Simulation summary

With PW6B95-D3(BJ)//ωB97X-D3(BJ), we obtain for the gas-phase reaction Si(CH3)3(OCH3) + B(OH)(OSiH3)2 → Si(CH3)3(OB(OSiH3)2) + CH3OH (second reactant: a molecular model of boron's hydroxyl; surface modeled: silica) (remark: not checked against measurements) an enthalpy of reaction at 298 K of -11.1 kJ mol⁻¹.
Calculations on the gas-phase reaction ZnHMe → Zn + CH4 with ωB97M(2)//PBE0-D3(BJ) (remark: not checked against measurements) yield a reaction enthalpy at 298 K of -33.1 kJ mol⁻¹.
Calculations on the gas-phase reaction O3 → O2 + O with r2SCAN-D4//PBE0-D3(BJ) (remark: not checked against measurements) yield a reaction enthalpy at 298 K of 90.7 kJ mol⁻¹.
With r2SCAN-D4//PBE0-D3(BJ), we obtain for the gas-phase reaction GaMe3 + H2S → GaMe2(SH) + CH4 (remark: not checked against measurements) a reaction enthalpy at 298 K of -120.7 kJ mol⁻¹.
Calculations on the gas-phase reaction SiCl(CH3)3 + SiH(OSiH3)3 → Si(CH3)3(Si(OSiH3)3) + HCl (second reactant: a molecular model of a hydride; surface modeled: silica) with ωB97M-V//ωB97X-D3(BJ) (remark: not checked against measurements) yield an enthalpy of reaction at 298 K of 129.1 kJ mol⁻¹, a Gibbs free energy of reaction at 100 °C and 1 bar of 135.7 kJ mol⁻¹, a Gibbs free energy of reaction at 200 °C and 1 bar of 138.2 kJ mol⁻¹, a Gibbs free energy of reaction at 300 °C and 1 bar of 140.7 kJ mol⁻¹ and a Gibbs free energy of reaction at 400 °C and 1 bar of 143.3 kJ mol⁻¹.
Calculations on the gas-phase reaction Si(OCH3)3(CH2CH2CH3) + SiH(OSiH3)3 → SiH(OCH3)2(CH2CH2CH3) + Si(OCH3)(OSiH3)3 (second reactant: a molecular model of a hydride; surface modeled: silica) with r2SCAN-D4//ωB97X-D3(BJ) (remark: not checked against measurements) yield an enthalpy of reaction at 298 K of -0.7 kJ mol⁻¹.
With ωB97M(2)//PBE0-D3(BJ), we obtain for the gas-phase reaction AlH3 + NH3 → AlH2(NH2) + H2 (remark: not checked against measurements) a reaction enthalpy at 298 K of -89.0 kJ mol⁻¹.
Calculations on the gas-phase reaction Al(C2H5)2Br → Al(C2H5)Br + C2H5 with RPBE//PBE0-D3(BJ) (remark: not checked against measurements) yield a reaction enthalpy at 298 K of 268.2 kJ mol⁻¹.